DFT results

Q: What does optPBE-vdW give for CsVCl6 [F-43m]?
A: The calculated widest gap near the Fermi level is 0.847 eV and the calculated gap between filled and empty levels is 0.847 eV.

Task: estimate the HSE06 result for Zn3S2Se [P3m1].
Answer: calculated widest gap near the Fermi level 2.748 eV and calculated gap between filled and empty levels 2.748 eV